Calculated properties

- uncovered (111) face of aluminum, C atom (bonded to 3 H and N; one of 8 alike) of intact adsorbed Zr(NMe2)4, coverage 0.91 per nm²: RPBE ΔSCF on r2SCAN+rVV10 geometries (remark: not checked against measurements) core-level C 1s binding-energy shift (relative to C bonded to 3 H and N in gaseous Zr(NMe2)4, a mean over 8 such atoms, after adding the adsorbate-free surface's work function) -1.08 eV
- F-terminated amorphous SiO₂ (4.1 F nm⁻²), C atom (bonded to 3 H and C; one of 8 alike) of intact adsorbed Hf(NEt2)4, coverage 0.69 per nm²: HSE06 ΔSCF on r2SCAN+rVV10 geometries (remark: not checked against measurements; one small patch, and a learned potential made the glass; the surface is metastable, as it has a lower form) core-level C 1s binding-energy shift (relative to C bonded to 3 H and C in gaseous Hf(NEt2)4) 0.42 eV
- uncovered (0001) face of cobalt, C atom (in CF; bonded to F, and to 3 Co of the surface) of reacted CF2 (split into CF (on Co) and F (on Co)), coverage 1.19 per nm²: r2SCAN ΔSCF on r2SCAN+rVV10 geometries (remark: not checked against measurements; other products may be lower) EB(C 1s) + Φ(adsorbate-free surface) − EB(C 1s of C bonded to 2 F in gas-phase CF₂) -8.41 eV, initial-state C 1s binding energy shift (vs. C bound to 2 F in gaseous CF₂, work function of the adsorbate-free surface added) -1.86 eV, final-state (FS) term of the C 1s CLS (ref. C bound to 2 F in CF₂ gas, adsorbate-free surface WF added) -6.55 eV
- fluorinated (001)-oriented m-HfO₂ slab with 7.6 bridge-bonded F atoms per nm², C atom (in C5HF6O2; bonded to 3 F and C; C-F 1.33 to 1.34 Å, C-C 1.54 Å) of reacted hexafluoroacetylacetone (enol) (split into C5HF6O2 (on Hf) and H (on O)), coverage 0.95 per nm²: PBEsol ΔSCF on r2SCAN+rVV10 geometries (remark: not checked against measurements; one of several forms of this termination; the surface is metastable, as it has a lower form; other products may be lower) C 1s binding energy shift relative to gas-phase Hhfac (C bonded to 3 F and C, at 1.32, 1.34, 1.35 and 1.54 Å from its heavy neighbors) -0.78 eV
- adsorbate-free cubic-phase TaN(100) with structural distortion, C atom (bonded to 3 H and C; one of 8 alike) of intact adsorbed Ti(OiPr)4, coverage 0.65 per nm²: RPBE ΔSCF on r2SCAN+rVV10 geometries (remark: not checked against measurements; the thin slab distorts; the surface is metastable, as it has a lower form; the slab is probably too thin, so it may be 0.4 eV off; the hole is probably overscreened in this small cell) core-level C 1s binding-energy shift (relative to C bonded to 3 H and C in gaseous Ti(OiPr)4, after adding the adsorbate-free surface's work function) -1.19 eV
- bare TiO₂ anatase (101) surface, C atom (bonded to 2 F and C; one of 2 alike) of intact adsorbed hexafluorobutadiene, coverage 0.86 per nm²: r2SCAN ΔSCF on r2SCAN+rVV10 geometries (remark: not checked against measurements; at best metastable, as a reacted form is lower; less sure, as electrons probably drifted into a level that the hole pulls down) C 1s CLS vs. the C site with 2 F and one C as bonded neighbors in gas-phase C₄F₆ -0.24 eV, relaxation contribution to the C 1s chemical shift, referenced to carbon bonded to 2 F and one C in the free C₄F₆ molecule -1.08 eV
- uncovered (100) face of copper, C atom (in C6H18N3Ti; bonded to 3 H and N; one of 6 alike) of the adsorbed product of the step Ti(NMe2)4 → Ti(NMe2)3* + NMe2*, coverage 0.99 per nm²: PBEsol ΔSCF on r2SCAN+rVV10 geometries (remark: not checked against measurements; the product may have lower forms; the hole is probably overscreened in this small cell; a charge-transfer final state, so the main line may lie higher) core-level C 1s binding-energy shift (relative to C bonded to 3 H and N in gaseous Ti(NMe2)4, a mean over 8 such atoms, after adding the adsorbate-free surface's work function) 0.02 eV
- uncovered (111) face of platinum, C atom (in CH3In; bonded to 3 H and In) of reacted InMe3 (split into CH3In (on Pt) and 2 × CH3 (on Pt)), coverage 0.94 per nm²: r2SCAN ΔSCF on r2SCAN+rVV10 geometries (remark: not checked against measurements; other products may be lower; a charge-transfer final state, so the main line may lie higher) ΔBE(C 1s) vs. C bonded to 3 H and In in InMe3(g) (adsorbate-free surface work function added) 0.08 eV, final-state (screening) part of the C 1s shift (relative to C bonded to 3 H and In in gaseous InMe3, after adding the adsorbate-free surface's work function) -2.04 eV
- Cl/Si(111) (1 ML, one Cl on each top Si), C atom (in C4H10AlO; bonded to 3 H and Al) of reacted AlMe2(OiPr) (split into C4H10AlClO (with Cl from the slab, with no bond to the surface) and CH3 (on Si)), coverage 0.87 per nm²: r2SCAN ΔSCF on r2SCAN+rVV10 geometries (remark: not checked against measurements; other products may be lower) C 1s photoelectron binding-energy shift ΔEb, taking C bonded to 3 H and Al in gaseous Me2Al(O-i-Pr) as zero -0.67 eV, initial-state part of the C 1s shift (relative to C bonded to 3 H and Al in gaseous AlMe2(OiPr)) 0.48 eV, relaxation (final-state) contribution to the C 1s core-level shift relative to C bonded to 3 H and Al in gaseous (CH3)2AlOCH(CH3)2 -1.15 eV
- uncovered (111) face of iridium, C atom (bonded to 2 H, N and C) of intact adsorbed HNEtMe, coverage 0.98 per nm²: PBEsol ΔSCF on r2SCAN+rVV10 geometries (remark: not checked against measurements) core-level C 1s binding-energy shift (relative to C bonded to 2 H, N and C in gaseous HNEtMe, after adding the adsorbate-free surface's work function) -0.27 eV
- h-BN in P63/mmc, C on B's site next to Mg on B's site, at the measured lattice, charge 0, atom: C with 3 N at 1.30 to 1.41 Å, part of the defect: r2SCAN ΔSCF (remark: such values missed their lab check) C 1s core-level binding energy shift relative to substitutional C on the N site in charge state -1 8.60 eV, initial-state C 1s binding-energy shift with respect to the C_N defect with charge -1 8.45 eV, final-state component of the C 1s CLS (vs. C_N with q = -1) 0.15 eV
- SiO₂ (nitrided) on SiC (4H polytype, polar planes), C atom (bonded to 1 H at 1.09 Å and 3 Si at 1.99 to 2.02 Å; 2.9 Å from the defect's centre; 0.9 Å into the amorphous SiO2 from the interface at the Si face (0001) of 4H-SiC) at interstitial H (charge -1; 0.7 Å into the amorphous SiO2 from the interface at the Si face (0001) of 4H-SiC) in a stack: PBEsol ΔSCF on HSE06 geometries (remark: atoms' shifts narrowly missed their lab check; one small model of the interface) ΔEB(C 1s) relative to the same atom in the defect-free system -1.09 eV, C 1s chemical shift due to initial-state effects, relative to the same atom in the defect-free system -1.26 eV, C 1s ΔBE, final-state part (with defect minus without, same atom) 0.17 eV
- bare Mo(110), C atom (in C6H6N; bonded to H and 2 C, and to Mo of the surface; C-C 1.43 to 1.46 Å, C-surface Mo 2.25 Å; one of 2 alike) of the adsorbed product of the step aniline → NHPh* + H* (aniline dissociates at a bond to H), coverage 0.89 per nm²: PBEsol ΔSCF on r2SCAN+rVV10 geometries (remark: not checked against measurements; the product may have lower forms) core-level C 1s binding-energy shift (relative to C bonded to H and 2 C in gaseous aniline, C-C 1.39 to 1.40 Å, after adding the adsorbate-free surface's work function) -1.16 eV
- uncovered (111) face of rhodium, C atom (in C8H13Pt; bonded to 3 H and Pt; C-Pt 2.02 Å) of the adsorbed product of the step Pt(MeCp)Me3 → Pt(MeCp)Me2* + Me*, coverage 1.01 per nm²: r2SCAN ΔSCF on r2SCAN+rVV10 geometries (remark: not checked against measurements; the product may have lower forms) C 1s BE shift (adsorbate-free surface WF added, ref. C bonded to 3 H and Pt in MeCpPtMe3 gas) -0.81 eV, initial-state part of the C 1s shift (relative to C bonded to 3 H and Pt in gaseous Pt(MeCp)Me3, after adding the adsorbate-free surface's work function) 1.69 eV, final-state (screening) part of the C 1s shift (relative to C bonded to 3 H and Pt in gaseous Pt(MeCp)Me3, after adding the adsorbate-free surface's work function) -2.50 eV
- hydroxylated monoclinic ZrO2(-111), with 4.5 bridging OH per nm², C atom (bonded to 2 H, C and Ga; C-C 1.53 Å, C-Ga 1.98 Å; one of 2 alike) of intact adsorbed GaEt3, coverage 0.75 per nm²: r2SCAN ΔSCF on r2SCAN+rVV10 geometries (remark: not checked against measurements; a bond of the surface opens) ΔBE(C 1s) relative to C bonded to 2 H, C and Ga in gaseous GaEt3 -1.48 eV, initial-state contribution to the C 1s core-level shift relative to C bonded to 2 H, C and Ga in gas-phase GaEt3 -0.62 eV, final-state (screening) part of the C 1s shift (relative to C bonded to 2 H, C and Ga in gaseous GaEt3) -0.86 eV
- clean GaAs(110), C atom (in C2H6N; bonded to 3 H and N; one of 2 alike) of the adsorbed product of the step Ti(NMe2)4 → Ti(NMe2)3* + NMe2*, coverage 0.74 per nm²: PBEsol ΔSCF on r2SCAN+rVV10 geometries (remark: not checked against measurements; the product may have lower forms) C 1s binding energy shift with respect to C bonded to 3 H and N in gaseous tetrakis(dimethylamido)titanium, average of 8 such atoms -0.82 eV